When an ordered monolayer of the carboxylic acid C7H6O2 (R-COOH → RCOO* + ½ H2, R = phenyl) on bare θ-TaN(0001), ending in Ta (3.36 molecules per nm², 1 per cell) is calculated with r2SCAN+rVV10 on rev-vdW-DF2 geometries (remark: this kind of calculation missed its lab check; such changes were mostly too negative; a carboxylate has bent over, and binds through its carbon too), the coating-induced work function change is -2.15 eV.

When the Zn_Ga–V_P pair in GaP (most favourable atomic arrangement for each defect charge) is calculated with DD-r2SCAN (remark: not checked against measurements), the ε(0/-1) − Ev is 1.50 eV, the pressure coefficient of the (0/-1) transition level relative to the valence band maximum is -25 meV/GPa and the d(EC − ET)/dp, 0/-1 level is 7 meV/GPa.